[GGA-PBEsol] α-cristobalite SiO2 [P41212]: formation energy = -2.77 eV/atom; vs expt.: formation enthalpy -909 kJ/mol (α-cristobalite, 298 K)
[r²SCAN] MgCdSSe [P3m1, trigonal]: formation energy = -1.16 eV/atom
[PET-OMAD-S (machine-learned potential)] ordered Sc0.5Ga0.5N [Fd-3m, cubic]: formation energy = -1.11 eV/atom
[GGA-PBEsol] CaHfO2Te [I4mm, tetragonal] (remark: doubtful: it includes the strain energy of another functional's geometry): formation energy = -2.61 eV/atom
[DFT-LDA] ordered In0.5Ga0.5Te [I222, orthorhombic]: formation energy = -0.23 eV/atom
[GGA-PBEsol] Ag2AlF5 (silver aluminum fluoride) [P4/mmm, tetragonal]: formation energy = -2.16 eV/atom
[GGA-PBE] CaZn2As2 (calcium zinc arsenide) [P-3m1, trigonal]: formation energy = -0.65 eV/atom
[WC] Bi2Sb2Se3Te3 [Cm, monoclinic] (remark: doubtful: it includes the strain energy of another functional's geometry): formation energy = -0.19 eV/atom
[PBE+D3] wurtzite AlN [P63mc] (remark: doubtful: it includes the strain energy of another functional's geometry): formation energy = -1.61 eV/atom; vs expt.: formation enthalpy -318 kJ/mol (298.15 K)
[rev-vdW-DF2] Sc4InAlGa2N8 [P2/m, monoclinic] (remark: doubtful: it includes the strain energy of another functional's geometry): formation energy = -1.16 eV/atom
[DFT-LDA] GeBiSbTe4 [P21/m] (remark: doubtful: it includes the strain energy of another functional's geometry): formation energy = -0.13 eV/atom
[GGA-PBE] Ga2AlN2Sb [Cm, monoclinic]: formation energy = -0.25 eV/atom
[GGA-PBEsol] Na2PdAs2 (sodium palladium arsenide) [Cmcm, orthorhombic] (remark: doubtful: it includes the strain energy of another functional's geometry): formation energy = -0.35 eV/atom
[LAK] SnSi5C3Ge3 [Pm, monoclinic] (remark: doubtful: it includes the strain energy of another functional's geometry): formation energy = 0.37 eV/atom
[GGA-PBE] Ga4Al4Si3GeO20 [P1, triclinic]: formation energy = -2.43 eV/atom
[rev-vdW-DF2] FeBi2Se4 (iron bismuth selenide) [R-3m, rhombohedral], two-dimensional structure, number of layers: 1: formation energy = -0.18 eV/atom